Relaxed structures from a DFT study of an ordered alloy with Si on 1 of 16 Ge sites in Ge (Fd-3m); neutral Ge15Si cell of symmetry R3m, in tension along [111]

They can include metastable forms, forms that only their symmetry keeps from distorting, and reference structures, such as a clean host or a free molecule. Many lattices were held, and may come from another functional.

The crystal with its guest (Ge15Si), relaxed in r2SCAN with its tensile strain held at 1% and its other strains free:
{"group": "R3m", "cell": {"a": 7.995, "c": 19.815}, "sites": [["Ge", "3a", 0, 0, 0.1232], ["Ge", "3a", 0, 0, 0.5003], ["Ge", "3a", 0, 0, 0.6249], ["Ge", "9b", 0, 0.5, 0.0003], ["Ge", "9b", 0.0039, 0.5019, 0.6253], ["Ge", "9b", 0.1667, 0.3334, 0.4581], ["Ge", "9b", 0.1667, 0.3335, 0.8335], ["Si", "3a", 0, 0, 0.0001]]}

The crystal with its guest (Ge15Si), relaxed in r2SCAN with its tensile strain held at 2.5% and its other strains free:
{"group": "R3m", "cell": {"a": 7.982, "c": 20.109}, "sites": [["Ge", "3a", 0, 0, 0.1228], ["Ge", "3a", 0, 0, 0.5005], ["Ge", "3a", 0, 0, 0.6246], ["Ge", "9b", 0.0038, 0.5019, 0.625], ["Ge", "9b", 0.1667, 0.3334, 0.3339], ["Ge", "9b", 0.1668, 0.3335, 0.4579], ["Ge", "9b", 0.1668, 0.3336, 0.8338], ["Si", "3a", 0, 0, 0.0003]]}

The crystal with its guest (Ge15Si), relaxed in r2SCAN with its tensile strain held at 5% and its other strains free:
{"group": "R3m", "cell": {"a": 7.961, "c": 20.599}, "sites": [["Ge", "3a", 0, 0, 0.3759], ["Ge", "3a", 0, 0, 0.4991], ["Ge", "3a", 0, 0, 0.8776], ["Ge", "9b", 0.0001, 0.5001, 0.999], ["Ge", "9b", 0.0003, 0.5001, 0.8759], ["Ge", "9b", 0.0003, 0.5001, 0.4991], ["Ge", "9b", 0.1686, 0.3371, 0.7087], ["Si", "3a", 0, 0, 0.9995]]}

The crystal with its guest (Ge15Si), relaxed in r2SCAN with its tensile strain held at 7.5% and its other strains free:
{"group": "R3m", "cell": {"a": 7.945, "c": 21.09}, "sites": [["Ge", "3a", 0, 0, 0.122], ["Ge", "3a", 0, 0, 0.5012], ["Ge", "3a", 0, 0, 0.6239], ["Ge", "9b", 0.0036, 0.5018, 0.6245], ["Ge", "9b", 0.1667, 0.3335, 0.4572], ["Ge", "9b", 0.1668, 0.3336, 0.3347], ["Ge", "9b", 0.1668, 0.3336, 0.8344], ["Si", "3a", 0, 0, 0.0006]]}

The crystal with its guest (Ge15Si), relaxed in r2SCAN with its tensile strain held at 10% and its other strains free:
{"group": "R3m", "cell": {"a": 7.932, "c": 21.58}, "sites": [["Ge", "3a", 0, 0, 0.1219], ["Ge", "3a", 0, 0, 0.5013], ["Ge", "3a", 0, 0, 0.6237], ["Ge", "9b", 0.0037, 0.5018, 0.6244], ["Ge", "9b", 0.1668, 0.3336, 0.3349], ["Ge", "9b", 0.1668, 0.3337, 0.457], ["Ge", "9b", 0.1668, 0.3337, 0.8346], ["Si", "3a", 0, 0, 0.0006]]}

The crystal with its guest (Ge15Si), relaxed in r2SCAN with its tensile strain held at 12.5% and its other strains free:
{"group": "R3m", "cell": {"a": 7.925, "c": 22.071}, "sites": [["Ge", "3a", 0, 0, 0.1219], ["Ge", "3a", 0, 0, 0.5012], ["Ge", "3a", 0, 0, 0.6237], ["Ge", "9b", 0.0037, 0.5019, 0.6245], ["Ge", "9b", 0.1668, 0.3336, 0.3349], ["Ge", "9b", 0.1668, 0.3337, 0.457], ["Ge", "9b", 0.1669, 0.3338, 0.8345], ["Si", "3a", 0, 0, 0.0005]]}

The crystal with its guest (Ge15Si), relaxed in r2SCAN with its tensile strain held at 15% and its other strains free:
{"group": "R3m", "cell": {"a": 7.913, "c": 22.561}, "sites": [["Ge", "3a", 0, 0, 0.376], ["Ge", "3a", 0, 0, 0.4988], ["Ge", "3a", 0, 0, 0.8781], ["Ge", "9b", 0.0002, 0.5001, 0.8762], ["Ge", "9b", 0.0002, 0.5001, 0.9985], ["Ge", "9b", 0.0005, 0.5003, 0.4991], ["Ge", "9b", 0.1685, 0.3371, 0.7087], ["Si", "3a", 0, 0, 0.9997]]}

The crystal with its guest (Ge15Si), relaxed in r2SCAN with its tensile strain held at 20% and its other strains free:
{"group": "R3m", "cell": {"a": 7.891, "c": 23.542}, "sites": [["Ge", "3a", 0, 0, 0.1223], ["Ge", "3a", 0, 0, 0.5006], ["Ge", "3a", 0, 0, 0.625], ["Ge", "9b", 0.0038, 0.5019, 0.6258], ["Ge", "9b", 0.1668, 0.3336, 0.3343], ["Ge", "9b", 0.1668, 0.3337, 0.4575], ["Ge", "9b", 0.1671, 0.3342, 0.8334], ["Si", "3a", 0, 0, 0.9994]]}

The crystal with its guest (Ge15Si), relaxed in r2SCAN with its tensile strain held at 17.5% and its other strains free:
{"group": "R3m", "cell": {"a": 7.899, "c": 23.052}, "sites": [["Ge", "3a", 0, 0, 0.3757], ["Ge", "3a", 0, 0, 0.4992], ["Ge", "3a", 0, 0, 0.878], ["Ge", "9b", 0.0004, 0.5002, 0.8762], ["Ge", "9b", 0.0004, 0.5002, 0.9987], ["Ge", "9b", 0.0007, 0.5004, 0.4994], ["Ge", "9b", 0.1685, 0.337, 0.708], ["Si", "3a", 0, 0, 0]]}

The crystal with its guest (Ge15Si), relaxed in PBEsol with its tensile strain held at 1% and its other strains free:
{"group": "R3m", "cell": {"a": 7.988, "c": 19.786}, "sites": [["Ge", "3a", 0, 0, 0.1232], ["Ge", "3a", 0, 0, 0.5002], ["Ge", "3a", 0, 0, 0.6248], ["Ge", "9b", 0.0039, 0.502, 0.6253], ["Ge", "9b", 0.1667, 0.3334, 0.3336], ["Ge", "9b", 0.1667, 0.3334, 0.8336], ["Ge", "9b", 0.1667, 0.3335, 0.4581], ["Si", "3a", 0, 0, 0.0002]]}

The crystal with its guest (Ge15Si), relaxed in PBEsol with its tensile strain held at 2.5% and its other strains free:
{"group": "R3m", "cell": {"a": 7.973, "c": 20.08}, "sites": [["Ge", "3a", 0, 0, 0.3756], ["Ge", "3a", 0, 0, 0.4994], ["Ge", "3a", 0, 0, 0.8772], ["Ge", "9b", 0.0001, 0.5, 0.9994], ["Ge", "9b", 0.0002, 0.5001, 0.4994], ["Ge", "9b", 0.0002, 0.5001, 0.8756], ["Ge", "9b", 0.1686, 0.3372, 0.7084], ["Si", "3a", 0, 0, 0.9996]]}

The crystal with its guest (Ge15Si), relaxed in PBEsol with its tensile strain held at 5% and its other strains free:
{"group": "R3m", "cell": {"a": 7.949, "c": 20.57}, "sites": [["Ge", "3a", 0, 0, 0.376], ["Ge", "3a", 0, 0, 0.4989], ["Ge", "3a", 0, 0, 0.8778], ["Ge", "9b", 0.0001, 0.5001, 0.9988], ["Ge", "9b", 0.0002, 0.5001, 0.876], ["Ge", "9b", 0.0003, 0.5001, 0.499], ["Ge", "9b", 0.1686, 0.3371, 0.7088], ["Si", "3a", 0, 0, 0.9993]]}

The crystal with its guest (Ge15Si), relaxed in PBEsol with its tensile strain held at 7.5% and its other strains free:
{"group": "R3m", "cell": {"a": 7.935, "c": 21.06}, "sites": [["Ge", "3a", 0, 0, 0.3763], ["Ge", "3a", 0, 0, 0.4986], ["Ge", "3a", 0, 0, 0.8782], ["Ge", "9b", 0.0001, 0.5001, 0.9985], ["Ge", "9b", 0.0003, 0.5001, 0.8763], ["Ge", "9b", 0.0004, 0.5002, 0.4987], ["Ge", "9b", 0.1686, 0.3371, 0.7091], ["Si", "3a", 0, 0, 0.9992]]}

The crystal with its guest (Ge15Si), relaxed in PBEsol with its tensile strain held at 10% and its other strains free:
{"group": "R3m", "cell": {"a": 7.917, "c": 21.55}, "sites": [["Ge", "3a", 0, 0, 0.3764], ["Ge", "3a", 0, 0, 0.4984], ["Ge", "3a", 0, 0, 0.8785], ["Ge", "9b", 0.0001, 0.5001, 0.9982], ["Ge", "9b", 0.0003, 0.5001, 0.8765], ["Ge", "9b", 0.0005, 0.5002, 0.4985], ["Ge", "9b", 0.1685, 0.3371, 0.7092], ["Si", "3a", 0, 0, 0.9991]]}

The crystal with its guest (Ge15Si), relaxed in PBEsol with its tensile strain held at 12.5% and its other strains free:
{"group": "R3m", "cell": {"a": 7.903, "c": 22.039}, "sites": [["Ge", "3a", 0, 0, 0.1214], ["Ge", "3a", 0, 0, 0.5017], ["Ge", "3a", 0, 0, 0.6235], ["Ge", "9b", 0.0037, 0.5019, 0.6241], ["Ge", "9b", 0.1668, 0.3335, 0.3352], ["Ge", "9b", 0.1668, 0.3336, 0.4567], ["Ge", "9b", 0.1669, 0.3339, 0.8349], ["Si", "3a", 0, 0, 0.0008]]}

The crystal with its guest (Ge15Si), relaxed in PBEsol with its tensile strain held at 15% and its other strains free:
{"group": "R3m", "cell": {"a": 7.882, "c": 22.529}, "sites": [["Ge", "3a", 0, 0, 0.1214], ["Ge", "3a", 0, 0, 0.5017], ["Ge", "3a", 0, 0, 0.6236], ["Ge", "9b", 0.0038, 0.5019, 0.6243], ["Ge", "9b", 0.1668, 0.3335, 0.3352], ["Ge", "9b", 0.1669, 0.3337, 0.4566], ["Ge", "9b", 0.167, 0.334, 0.8348], ["Si", "3a", 0, 0, 0.0007]]}

The crystal with its guest (Ge15Si), relaxed in PBEsol with its tensile strain held at 20% and its other strains free:
{"group": "R3m", "cell": {"a": 7.843, "c": 23.509}, "sites": [["Ge", "3a", 0, 0, 0.3759], ["Ge", "3a", 0, 0, 0.4987], ["Ge", "3a", 0, 0, 0.8787], ["Ge", "9b", 0.0003, 0.5001, 0.9982], ["Ge", "9b", 0.0005, 0.5002, 0.8768], ["Ge", "9b", 0.001, 0.5005, 0.4991], ["Ge", "9b", 0.1686, 0.3372, 0.7083], ["Si", "3a", 0, 0, 0.9997]]}

The crystal with its guest (Ge15Si), relaxed in PBEsol with its tensile strain held at 22.5% and its other strains free:
{"group": "R3m", "cell": {"a": 7.816, "c": 23.998}, "sites": [["Ge", "3a", 0, 0, 0.3758], ["Ge", "3a", 0, 0, 0.499], ["Ge", "3a", 0, 0, 0.8788], ["Ge", "9b", 0.0003, 0.5002, 0.9981], ["Ge", "9b", 0.0005, 0.5003, 0.8769], ["Ge", "9b", 0.0012, 0.5006, 0.4994], ["Ge", "9b", 0.1686, 0.3373, 0.7078], ["Si", "3a", 0, 0, 0.9998]]}

The crystal with its guest (Ge15Si), relaxed in PBEsol with its tensile strain held at 16.25% and its other strains free:
{"group": "R3m", "cell": {"a": 7.88, "c": 22.774}, "sites": [["Ge", "3a", 0, 0, 0.3763], ["Ge", "3a", 0, 0, 0.4984], ["Ge", "3a", 0, 0, 0.8786], ["Ge", "9b", 0.0002, 0.5001, 0.9982], ["Ge", "9b", 0.0004, 0.5002, 0.8767], ["Ge", "9b", 0.0007, 0.5004, 0.4987], ["Ge", "9b", 0.1686, 0.3372, 0.7089], ["Si", "3a", 0, 0, 0.9994]]}

The crystal with its guest (Ge15Si), relaxed in PBEsol with its tensile strain held at 17.5% and its other strains free:
{"group": "R3m", "cell": {"a": 7.859, "c": 23.019}, "sites": [["Ge", "3a", 0, 0, 0.1212], ["Ge", "3a", 0, 0, 0.5015], ["Ge", "3a", 0, 0, 0.6238], ["Ge", "9b", 0.0038, 0.5019, 0.6247], ["Ge", "9b", 0.1668, 0.3336, 0.3352], ["Ge", "9b", 0.1669, 0.3338, 0.4565], ["Ge", "9b", 0.1671, 0.3342, 0.8346], ["Si", "3a", 0, 0, 0.0006]]}

The crystal with its guest (Ge15Si), relaxed in RPBE with its tensile strain held at 1% and its other strains free:
{"group": "R3m", "cell": {"a": 8.182, "c": 20.275}, "sites": [["Ge", "3a", 0, 0, 0.3752], ["Ge", "3a", 0, 0, 0.4998], ["Ge", "3a", 0, 0, 0.8771], ["Ge", "9b", 0, 0.5, 0.4998], ["Ge", "9b", 0.0001, 0.5, 0.9997], ["Ge", "9b", 0.0002, 0.5001, 0.8753], ["Ge", "9b", 0.169, 0.3381, 0.708], ["Si", "3a", 0, 0, 0.9998]]}

The crystal with its guest (Ge15Si), relaxed in RPBE with its tensile strain held at 2.5% and its other strains free:
{"group": "R3m", "cell": {"a": 8.169, "c": 20.576}, "sites": [["Ge", "3a", 0, 0, 0.3755], ["Ge", "3a", 0, 0, 0.4995], ["Ge", "3a", 0, 0, 0.8774], ["Ge", "9b", 0, 0.5, 0.4995], ["Ge", "9b", 0.0001, 0.5001, 0.9994], ["Ge", "9b", 0.0002, 0.5001, 0.8755], ["Ge", "9b", 0.169, 0.338, 0.7082], ["Si", "3a", 0, 0, 0.9997]]}

The crystal with its guest (Ge15Si), relaxed in RPBE with its tensile strain held at 5% and its other strains free:
{"group": "R3m", "cell": {"a": 8.147, "c": 21.078}, "sites": [["Ge", "3a", 0, 0, 0.1221], ["Ge", "3a", 0, 0, 0.5009], ["Ge", "3a", 0, 0, 0.6241], ["Ge", "9b", 0.0046, 0.5023, 0.6248], ["Ge", "9b", 0.1667, 0.3335, 0.8342], ["Ge", "9b", 0.1668, 0.3335, 0.3344], ["Ge", "9b", 0.1668, 0.3336, 0.4574], ["Si", "3a", 0, 0, 0.0006]]}

The crystal with its guest (Ge15Si), relaxed in RPBE with its tensile strain held at 7.5% and its other strains free:
{"group": "R3m", "cell": {"a": 8.133, "c": 21.58}, "sites": [["Ge", "3a", 0, 0, 0.1217], ["Ge", "3a", 0, 0, 0.5012], ["Ge", "3a", 0, 0, 0.6239], ["Ge", "9b", 0.0046, 0.5023, 0.6246], ["Ge", "9b", 0.1668, 0.3335, 0.8344], ["Ge", "9b", 0.1668, 0.3336, 0.3347], ["Ge", "9b", 0.1668, 0.3336, 0.4571], ["Si", "3a", 0, 0, 0.0007]]}

The crystal with its guest (Ge15Si), relaxed in RPBE with its tensile strain held at 10% and its other strains free:
{"group": "R3m", "cell": {"a": 8.12, "c": 22.081}, "sites": [["Ge", "3a", 0, 0, 0.1214], ["Ge", "3a", 0, 0, 0.5015], ["Ge", "3a", 0, 0, 0.6239], ["Ge", "9b", 0.0045, 0.5022, 0.6245], ["Ge", "9b", 0.1668, 0.3335, 0.3349], ["Ge", "9b", 0.1668, 0.3336, 0.8345], ["Ge", "9b", 0.1668, 0.3336, 0.457], ["Si", "3a", 0, 0, 0.0005]]}

The crystal with its guest (Ge15Si), relaxed in RPBE with its tensile strain held at 12.5% and its other strains free:
{"group": "R3m", "cell": {"a": 8.12, "c": 22.583}, "sites": [["Ge", "3a", 0, 0, 0.376], ["Ge", "3a", 0, 0, 0.4988], ["Ge", "3a", 0, 0, 0.8784], ["Ge", "9b", 0.0004, 0.5002, 0.4991], ["Ge", "9b", 0.0004, 0.5002, 0.8763], ["Ge", "9b", 0.0004, 0.5002, 0.9985], ["Ge", "9b", 0.1689, 0.3379, 0.7085], ["Si", "3a", 0, 0, 0.9996]]}

The crystal with its guest (Ge15Si), relaxed in RPBE with its tensile strain held at 15% and its other strains free:
{"group": "R3m", "cell": {"a": 8.107, "c": 23.085}, "sites": [["Ge", "3a", 0, 0, 0.1215], ["Ge", "3a", 0, 0, 0.5011], ["Ge", "3a", 0, 0, 0.624], ["Ge", "9b", 0.0047, 0.5023, 0.625], ["Ge", "9b", 0.1669, 0.3337, 0.457], ["Ge", "9b", 0.1669, 0.3338, 0.3348], ["Ge", "9b", 0.1669, 0.3338, 0.8341], ["Si", "3a", 0, 0, 0.0002]]}

The crystal with its guest (Ge15Si), relaxed in RPBE with its tensile strain held at 20% and its other strains free:
{"group": "R3m", "cell": {"a": 8.086, "c": 24.089}, "sites": [["Ge", "3a", 0, 0, 0.1221], ["Ge", "3a", 0, 0, 0.4996], ["Ge", "3a", 0, 0, 0.6255], ["Ge", "9b", 0.0048, 0.5024, 0.6271], ["Ge", "9b", 0.1669, 0.3338, 0.4575], ["Ge", "9b", 0.167, 0.3341, 0.3341], ["Ge", "9b", 0.1671, 0.3342, 0.8325], ["Si", "3a", 0, 0, 0.9994]]}

The crystal with its guest (Ge15Si), relaxed in RPBE with its tensile strain held at 18.75% and its other strains free:
{"group": "R3m", "cell": {"a": 8.083, "c": 23.838}, "sites": [["Ge", "3a", 0, 0, 0.1218], ["Ge", "3a", 0, 0, 0.5003], ["Ge", "3a", 0, 0, 0.6249], ["Ge", "9b", 0.0048, 0.5024, 0.6262], ["Ge", "9b", 0.1669, 0.3338, 0.4572], ["Ge", "9b", 0.167, 0.3339, 0.3344], ["Ge", "9b", 0.1671, 0.3341, 0.8333], ["Si", "3a", 0, 0, 0.9997]]}

The crystal with its guest (Ge15Si), relaxed in RPBE with its tensile strain held at 17.5% and its other strains free:
{"group": "R3m", "cell": {"a": 8.087, "c": 23.587}, "sites": [["Ge", "3a", 0, 0, 0.3754], ["Ge", "3a", 0, 0, 0.4994], ["Ge", "3a", 0, 0, 0.8784], ["Ge", "9b", 0.0005, 0.5002, 0.8763], ["Ge", "9b", 0.0005, 0.5002, 0.9987], ["Ge", "9b", 0.0007, 0.5003, 0.4998], ["Ge", "9b", 0.169, 0.3381, 0.7075], ["Si", "3a", 0, 0, 0]]}
